{"compound": "overlayer of SiCl on Si-terminated NiSi2(111)", "system": "1.15 nm² of surface per periodic cell", "method": "rev-vdW-DF2", "electron work function at a surface coverage of 0.9 nm⁻² [eV]": 4.97, "average QTAIM (Bader) charge per adsorbate at 0.9 nm⁻² [e]": -0.06, "electron work function at a surface coverage of 3.5 nm⁻² [eV]": 4.96, "average QTAIM (Bader) charge per adsorbate at 3.5 nm⁻² [e]": 0.06, "electron work function at a surface coverage of 5.2 nm⁻² [eV]": 4.97, "average QTAIM (Bader) charge per adsorbate at 5.2 nm⁻² [e]": 0.07}
{"compound": "SiF adlayer on the Si/Ti-terminated C54-TiSi2(131) surface (a < b < c)", "system": "1.11 nm² of surface per periodic cell", "method": "rev-vdW-DF2", "electron work function at a surface coverage of 3.6 nm⁻² [eV]": 5.67, "average QTAIM (Bader) charge per adsorbate at 3.6 nm⁻² [e]": -0.26, "electron work function at a surface coverage of 5.4 nm⁻² [eV]": 6.06, "average QTAIM (Bader) charge per adsorbate at 5.4 nm⁻² [e]": -0.22, "electron work function at a surface coverage of 7.2 nm⁻² [eV]": 6.35, "average QTAIM (Bader) charge per adsorbate at 7.2 nm⁻² [e]": -0.17}
{"compound": "Ir (iridium)", "space_group": "Fm-3m", "system": "self-supporting film (orientation (110), thickness 1.09 nm), 8 atomic planes, ordered array of 9.5 O adatoms per nm² on the upper surface", "method": "RPBE on rescaled r2SCAN geometries", "remark": "this method missed its lab check on elements' work functions", "(Φ_top + Φ_bottom)/2 [eV]": 5.82}
{"compound": "IrSi (iridium monosilicide)", "space_group": "Pnma", "system": "free-standing wire, 0.95 nm across and running along [100],, 28 atoms/cell, cell formula Ir14Si14", "method": "RPBE on rescaled r2SCAN geometries", "remark": "this method missed its lab check on elements' work functions", "workfunction ϕ [eV]": 4.83}
{"compound": "NiSi (nickel monosilicide)", "space_group": "Pnma", "system": "self-supporting film (orientation (010), thickness 0.5 nm), 3 monolayers", "method": "DFT (r2SCAN)", "remark": "this method missed its lab check on elements' work functions", "workfunction ϕ [eV]": 4.69}
{"compound": "an adlayer of CH on Si-terminated CoSi2(111)", "system": "1.12 nm² cell", "method": "rev-vdW-DF2", "electron work function at a surface coverage of 0.9 nm⁻² [eV]": 4.89, "average QTAIM (Bader) charge per adsorbate at 0.9 nm⁻² [e]": -1.43}
{"compound": "AlCl on Rh(211)", "system": "1.07 nm² of surface per periodic cell", "method": "rev-vdW-DF2", "remark": "at best metastable in rev-vdW-DF2", "electron work function at a surface coverage of 5.6 nm⁻² [eV]": 5.58, "average QTAIM (Bader) charge per adsorbate at 5.6 nm⁻² [e]": 1.15, "electron work function at a surface coverage of 14.1 nm⁻² [eV]": 5.52, "average QTAIM (Bader) charge per adsorbate at 14.1 nm⁻² [e]": 1.15}
{"compound": "coherently strained Ir on Al(111)", "system": "2 ML", "method": "r2SCAN+rVV10", "vacuum level relative to the Fermi level [eV]": 5.85, "shortest interfacial bond length to substrate Al [Å]": 2.55, "size of the outermost atomic layer's Hirshfeld spin moment, per atom [Bohr magnetons]": 0.27, "surface d-band center vs. EF, top layer [eV]": -2.05}
{"compound": "CoSi (cobalt monosilicide)", "space_group": "P2_13", "system": "free-standing wire, 0.55 nm across and running along [110],, 14 atoms/cell, cell formula Co7Si7", "method": "PBEsol on rescaled r2SCAN geometries", "remark": "this method missed its lab check on elements' work functions; partly reconstructed from the ideal cut", "workfunction ϕ [eV]": 4.62}
{"compound": "an adlayer of PF3 on Mo/Si-terminated tetragonal MoSi2(110)", "system": "1.25 nm² cell", "method": "rev-vdW-DF2", "electron work function at a surface coverage of 0.8 nm⁻² [eV]": 4.80, "average QTAIM (Bader) charge per adsorbate at 0.8 nm⁻² [e]": -0.25, "electron work function at a surface coverage of 1.6 nm⁻² [eV]": 5.06, "average QTAIM (Bader) charge per adsorbate at 1.6 nm⁻² [e]": -0.23, "electron work function at a surface coverage of 2.4 nm⁻² [eV]": 5.26, "average QTAIM (Bader) charge per adsorbate at 2.4 nm⁻² [e]": -0.21}
{"compound": "WC", "space_group": "P-6m2", "system": "free-standing 1.75 nm thick (11-20) film, 12 atomic layers", "method": "DFT (r2SCAN)", "remark": "this method missed its lab check on elements' work functions; magnetic here, unlike the bulk, perhaps spuriously", "workfunction ϕ [eV]": 4.80}
{"compound": "NiAl (nickel monoaluminide)", "space_group": "Pm-3m", "system": "free-standing wire, 0.86 nm across and running along [110],, 20 atoms/cell, cell formula Al10Ni10", "method": "DFT (r2SCAN)", "remark": "this method missed its lab check on elements' work functions", "workfunction ϕ [eV]": 4.38}
{"compound": "W (tungsten)", "space_group": "Im-3m", "system": "free-standing wire, 0.86 nm across and running along [111],, 10 atoms per unit cell", "method": "RPBE on rescaled r2SCAN geometries", "remark": "this method missed its lab check on elements' work functions", "workfunction ϕ [eV]": 4.12}
{"compound": "an adlayer of atomic N on Al-terminated γ-TiAl(110)", "system": "1.37 nm² cell", "method": "rev-vdW-DF2", "remark": "the surface itself rearranges; lies above a mixture of thinner and denser layers in rev-vdW-DF2", "electron work function at a surface coverage of 6.6 nm⁻² [eV]": 3.99, "electron work function at a surface coverage of 8.8 nm⁻² [eV]": 4.06}
{"compound": "pseudomorphic W film on TiN(111), with the next N layer fully replaced by O", "system": "1-monolayer film", "method": "r2SCAN+rVV10", "remark": "an idealized termination", "vacuum level relative to the Fermi level [eV]": 5.30, "shortest interfacial bond length to substrate O [Å]": 1.95, "first-layer Bader charge per atom [e]": 0.39, "size of the outermost atomic layer's Hirshfeld spin moment, per atom [Bohr magnetons]": 0.00, "surface d-band center vs. EF, top layer [eV]": 0.19}
{"compound": "initially bare RuAl(110), after adsorbing 12.0 N per nm²", "system": "1.00 nm² cell", "method": "rev-vdW-DF2//r2SCAN+rVV10", "remark": "a rebuilt layer, which a real surface needn't reach; r2SCAN+rVV10 missed its lab check on level shifts; r2SCAN+rVV10's magnetism here may be an artefact", "vacuum level relative to the Fermi level [eV]": 4.93, "change in work function from the unmodified surface [eV]": 0.00}
{"compound": "initially bare Mo(100), after adsorbing 5.1 N per nm²", "system": "0.79 nm² cell", "method": "rev-vdW-DF2//r2SCAN+rVV10", "remark": "r2SCAN+rVV10 missed its lab check on level shifts; r2SCAN+rVV10's magnetism here may be an artefact", "vacuum level relative to the Fermi level [eV]": 3.81, "change in work function from the unmodified surface [eV]": -0.54}
{"compound": "an adlayer of CHC on Si-terminated ZrSi2(021) (axes c < a < b)", "system": "0.92 nm² cell", "method": "rev-vdW-DF2", "electron work function at a surface coverage of 5.5 nm⁻² [eV]": 4.24, "average QTAIM (Bader) charge per adsorbate at 5.5 nm⁻² [e]": -2.17, "electron work function at a surface coverage of 6.6 nm⁻² [eV]": 4.23, "average QTAIM (Bader) charge per adsorbate at 6.6 nm⁻² [e]": -2.15}
{"compound": "pseudomorphic Al on a MoS2 monolayer", "system": "3 ML", "method": "r2SCAN+rVV10", "vacuum level relative to the Fermi level [eV]": 4.60, "shortest interfacial bond length to substrate S [Å]": 2.51, "first-layer Bader charge per atom [e]": 0.24, "size of the outermost atomic layer's Hirshfeld spin moment, per atom [Bohr magnetons]": 0.00}
{"compound": "Ta (tantalum)", "space_group": "Im-3m", "system": "self-supporting film (orientation (110), thickness 0.94 nm), 4 monolayers", "method": "PBEsol on rescaled r2SCAN geometries", "remark": "this method missed its lab check on elements' work functions", "workfunction ϕ [eV]": 4.88}
{"compound": "AlPt", "space_group": "P2_13", "system": "free-standing wire, 0.75 nm across and running along [111],, 26 atoms/cell, cell formula Al13Pt13", "method": "RPBE on rescaled r2SCAN geometries", "remark": "this method missed its lab check on elements' work functions; partly reconstructed from the ideal cut", "workfunction ϕ [eV]": 4.34}
{"compound": "pseudomorphic Ti on TiN(111), with a full layer of O in the places of the next N", "system": "3 monolayers", "method": "r2SCAN+rVV10", "remark": "an idealized termination", "vacuum level relative to the Fermi level [eV]": 4.11, "shortest interfacial bond length to substrate O [Å]": 2.16, "size of the outermost atomic layer's Hirshfeld spin moment, per atom [Bohr magnetons]": 1.26, "surface d-band center vs. EF, top layer [eV]": 1.17}
{"compound": "CoAl", "space_group": "Pm-3m", "system": "free-standing 3.02 nm thick (111) film, 37 atomic layers, both faces Al-terminated", "method": "DFT (PBEsol)", "remark": "this method missed its lab check on elements' work functions", "workfunction ϕ [eV]": 4.65}
{"compound": "overlayer of AlCl on Al-terminated Al3Ti(110)", "system": "1.4 nm² of surface per periodic cell", "method": "rev-vdW-DF2", "remark": "the surface itself rearranges", "electron work function at a surface coverage of 8.6 nm⁻² [eV]": 5.36, "average QTAIM (Bader) charge per adsorbate at 8.6 nm⁻² [e]": -0.17, "electron work function at a surface coverage of 11.4 nm⁻² [eV]": 5.94, "average QTAIM (Bader) charge per adsorbate at 11.4 nm⁻² [e]": -0.14}
{"compound": "Mo3Si (trimolybdenum silicide)", "space_group": "Pm-3n", "system": "self-supporting film (orientation (100), thickness 0.43 nm), 3 atomic layers thick, with two Mo/Si-terminated surfaces", "method": "RPBE on rescaled r2SCAN geometries", "remark": "this method missed its lab check on elements' work functions", "workfunction ϕ [eV]": 4.50}
{"compound": "NO adlayer/β-Mo2N(001) (Mo/N-terminated)", "system": "1.08 nm² of surface per periodic cell", "method": "rev-vdW-DF2", "electron work function at a surface coverage of 5.6 nm⁻² [eV]": 5.45, "average QTAIM (Bader) charge per adsorbate at 5.6 nm⁻² [e]": -1.33, "electron work function at a surface coverage of 10.2 nm⁻² [eV]": 6.29, "average QTAIM (Bader) charge per adsorbate at 10.2 nm⁻² [e]": -0.62, "electron work function at a surface coverage of 11.1 nm⁻² [eV]": 6.47, "average QTAIM (Bader) charge per adsorbate at 11.1 nm⁻² [e]": -0.40}
{"compound": "MoP", "space_group": "P-6m2", "system": "free-standing 1.43 nm thick (0001) film, 9 atomic layers, both faces Mo-terminated", "method": "RPBE on rescaled r2SCAN geometries", "remark": "this method missed its lab check on elements' work functions", "workfunction ϕ [eV]": 3.92}
{"compound": "single Sb atom on freestanding 1H-TaS2 monolayer with one S vacancy in the top S layer", "system": "as adsorbed, incident from above, supercell with 47 atoms in the sheet", "method": "rev-vdW-DF2", "adatom-side work function [eV]": 5.89}
{"compound": "VSi2", "space_group": "P6222", "system": "free-standing 0.35 nm thick (10-10) film, 5 atomic layers, both faces Si-terminated and cut 0.64 Å above the next Si layer", "method": "DFT (r2SCAN)", "remark": "this method missed its lab check on elements' work functions; magnetic here, unlike the bulk, perhaps spuriously", "workfunction ϕ [eV]": 4.68}
{"compound": "coherently strained Os on Al(100)", "system": "1-monolayer film", "method": "r2SCAN+rVV10", "vacuum level relative to the Fermi level [eV]": 5.23, "shortest interfacial bond length to substrate Al [Å]": 2.56, "size of the outermost atomic layer's Hirshfeld spin moment, per atom [Bohr magnetons]": 0.98, "surface d-band center vs. EF, top layer [eV]": -1.22}
{"compound": "S/Al(110) with 4.4 S atoms nm⁻² adsorbed on the originally clean surface", "system": "simulation cell with a 0.90 nm² cross-section parallel to the surface", "method": "rev-vdW-DF2//r2SCAN+rVV10", "remark": "a rebuilt layer, which a real surface needn't reach; r2SCAN+rVV10 missed its lab check on level shifts", "vacuum level relative to the Fermi level [eV]": 4.41, "change in work function from the unmodified surface [eV]": 0.15}
{"compound": "coherently strained Co on Rh(100)", "system": "2 ML", "method": "r2SCAN+rVV10", "vacuum level relative to the Fermi level [eV]": 4.20, "shortest interfacial bond length to substrate Rh [Å]": 2.58, "first-layer Bader charge per atom [e]": 0.14, "size of the outermost atomic layer's Hirshfeld spin moment, per atom [Bohr magnetons]": 2.03, "surface d-band center vs. EF, top layer [eV]": -1.64}